Calculated properties

La3CuSiS7 (P63), (10-10) surface | DFT (r2SCAN) | ionization potential: 5.57 eV
ilmenite-type lithium metaniobate (R-3, #148), (0001) face | DFT (r2SCAN) | ionization potential: 7.01 eV
Ba5Bi2O2 (C2/m, #12), (20-1) face | r2SCAN+rVV10 | ionization potential: 2.34 eV
Sr2Ru3O8 (C2/m, #12), (100) face | DFT (r2SCAN) | ionization potential: 1.72 eV
β-trilithium tantalate, (010) face | DFT (r2SCAN) | ionization potential: 6.25 eV
fluorite-type radium difluoride, (111) face | DFT (r2SCAN) | ionization potential: 7.35 eV
Mg3TeSe2 (Cc, #9), (010) face | r2SCAN+rVV10 | ionization potential: 6.35 eV
KSbTeO6 (P-31c, #163), (0001) face | DFT (r2SCAN) | ionization potential: 5.88 eV
chalcopyrite ZnSiSb2, (101) face | r2SCAN+rVV10 | ionization potential: 4.60 eV
α-cadmium(II) chromate, (011) face, non-spin-polarized | DFT (r2SCAN) | ionization potential: 7.75 eV
LiAl3P2Se2 (P-4m2, #115), (001) face | DFT (r2SCAN) | ionization potential: 4.12 eV
RbAuO2 (Cmcm, #63), (110) face | DFT (r2SCAN) | ionization potential: 3.68 eV
KNaSe3 (Cmc21, #36), (010) face | DFT (r2SCAN) | ionization potential: 3.58 eV
YAlSe3 (Ama2, #40), (010) face | r2SCAN+rVV10 | ionization potential: 6.70 eV
Cs2SiO2S (C2/m, #12), (11-1) face | r2SCAN+rVV10 | ionization potential: 3.63 eV
Ag2MgSnSe4 (I-42m), (001) surface | r2SCAN+rVV10 | ionization potential: 5.40 eV
LiPbCl3 (Cmcm, #63), (130) face | r2SCAN+rVV10 | ionization potential: 6.88 eV
α'-distrontium silicate (Pnma, #62), (001) face | DFT (r2SCAN) | ionization potential: 4.47 eV
K2TiS3 (C2/c), (20-1) surface | DFT (r2SCAN) | ionization potential: 4.83 eV
Sr(OH)2 (Pnma), (100) surface | r2SCAN+rVV10 | ionization potential: 5.24 eV
MnSb2O6 (manganese(II) antimonate) (P-31m, #162), (0001) face | r2SCAN+U | ionization potential: 6.45 eV
Ba2BiTaO6 (C2/m, #12), (111) face | DFT (r2SCAN) | ionization potential: 5.62 eV
Cd5TeSe4 (P3m1, #156), (11-20) face | r2SCAN+rVV10 | ionization potential: 5.74 eV
Bi6Cr2O15 (Ccc2), (110) surface, no spin | DFT (r2SCAN) | ionization potential: 7.77 eV